Calculated properties

hydroxylated anatase TiO2(001) at a terminal OH coverage of 4.7 nm⁻², Al atom (bonded to 2 C and Cl, and to O of the surface) of intact adsorbed AlMe2Cl, surface coverage 0.78 nm⁻² by r²SCAN+rVV10 (remark: the real surface's full reconstruction is left out; at best metastable, as a reacted form is lower) => aluminum–carbon bond length 1.96 Å, aluminum–chlorine bond length 2.20 Å, aluminum–oxygen bond distance to the surface 1.88 Å, height z (z = 0 at the top heavy atom of the adsorbate-free surface) 1.8 Å